Task: estimate the PET-MAD-S 1.6 (machine-learned potential) result for ordered Si₁.₅Ge₀.₅C in Cmc2₁, orthorhombic.
Answer: bulk elastic modulus 150 GPa

Task: estimate the rVV10 result for HfTiS2Se2 in P2/m.
Answer: bulk elastic modulus 38 GPa

Task: estimate the DFT (PBEsol) result for GaAlSr₆O₂ in Fm3̄m, cubic.
Answer: bulk elastic modulus 43 GPa

Task: estimate the DFT (PBEsol) result for Cd₂ZnCo₆Si₃ in Cmmm, orthorhombic (remark: doubtful: it relaxed to a cell whose proportions differ from the given one's by over 8%).
Answer: bulk elastic modulus 186 GPa

Q: What does DFT (PBEsol) give for Bi₂ZnO₆ in P3̄1m, trigonal?
A: The bulk elastic modulus is 116 GPa.

Q: What does vdW-DF3-opt1 give for Sc2CF2 in P-3m1?
A: The bulk elastic modulus is 79 GPa.

Q: What does MACE-MPA-0 (machine-learned potential) give for RuLaMg in P6̄2m, hexagonal?
A: The bulk elastic modulus is 74 GPa.

Q: What does DFT (PBEsol) give for Bi₂Pd₄Sr in P4₂/mnm, tetragonal?
A: The bulk elastic modulus is 99 GPa.

Task: estimate the DFT (PBEsol) result for ZnMg₂BN₃ in P6₃/mmc, hexagonal.
Answer: bulk elastic modulus 116 GPa

Q: What does DFT (PBEsol) give for La₃Ba in R3̄m, rhombohedral?
A: The bulk elastic modulus is 21 GPa.

Task: estimate the DFT (PBEsol) result for Rb2K2AuBr2Cl in P2/m.
Answer: bulk elastic modulus 14 GPa

Task: estimate the MACE-MPA-0 (machine-learned potential) result for Al₄NiSc in P2₁/m, monoclinic.
Answer: bulk elastic modulus 99 GPa

Task: estimate the SOGGA result for HgScRbF₆ in P312, trigonal.
Answer: bulk elastic modulus 27 GPa

Task: estimate the DFT (PBEsol) result for Ir₄Co₄RhTi₃ in P2/m, monoclinic.
Answer: bulk elastic modulus 278 GPa

Experiment gives PbTiO3 (P4mm) a bulk modulus of 88 GPa (tetragonal perovskite, single crystal, Brillouin light scattering).
Task: estimate the WC result for tetragonal PbTiO3 in P4mm (remark: doubtful: it relaxed to a cell whose proportions differ from the given one's by over 8%).
Answer: bulk elastic modulus 108 GPa

Task: estimate the PET-OMat-S+D3(BJ) (machine-learned potential) result for AlAgTe₂ in P4̄m2, tetragonal.
Answer: bulk elastic modulus 49 GPa

Q: What does DFT (PBEsol) give for AlYLaMg in F4̄3m, cubic?
A: The bulk elastic modulus is 51 GPa.

Task: estimate the PET-OMat-S (machine-learned potential) result for Co2Al3Ga in Pn-3m.
Answer: bulk elastic modulus 116 GPa

Task: estimate the SevenNet-0 (machine-learned potential) result for SnNi₂Sr₂Si₃ in Cm, monoclinic.
Answer: bulk elastic modulus 71 GPa

Q: What does DFT (PBEsol) give for Hg₄MgSeTe₄ in Imm2, orthorhombic?
A: The bulk elastic modulus is 42 GPa.

Q: What does hybrid DFT (HSE06) give for In₃Ti₂Hf₃ in P6₃/mcm, hexagonal?
A: The bulk elastic modulus is 115 GPa.

Q: What does Stillinger-Weber (force field) give for Zn₂HgS₃ in P2₁, monoclinic?
A: The bulk elastic modulus is 79 GPa.

Q: What does SevenNet-l3i5 (machine-learned potential) give for Al₂InC in C2/m, monoclinic?
A: The bulk elastic modulus is 78 GPa.

Task: estimate the DFT (PBEsol) result for Hf3C in P6322.
Answer: bulk elastic modulus 150 GPa